Simulation summary

| crystal | system | theory | remark | isotropic part of the ¹¹⁵In hyperfine tensor [MHz] | smallest-magnitude principal value of the ¹¹⁵In hyperfine tensor [MHz] | intermediate-magnitude principal value of the ¹¹⁵In hyperfine tensor [MHz] | A_max(¹¹⁵In) (hyperfine principal value of largest magnitude) [MHz] |
|---|---|---|---|---|---|---|---|
| amorphous InGaZnO4 (a-InGaZnO4) | In atom (neighbours O at 2.09, 2.12, 2.21, 2.22, 2.24 and 2.25 Å; nearest metal Zn at 2.97 Å; 6.19 Å from the defect) at an O vacancy (charge +1; the missing O was bonded to 2 Ga and 1 Zn; nearest metals Ga at 2.3 Å, Zn at 2.7 Å, Ga at 3.2 Å, Ga at 3.3 Å and Zn at 3.5 Å) | r2SCAN | not checked against measurements; a learned potential made the glass; this method's Ga and In couplings were 30 to 70% too small in two measured radicals; the isotropic part lacks core polarization; this form is never the stable one in HSE06 | 33.9 | 33.3 | 33.3 | 35.2 |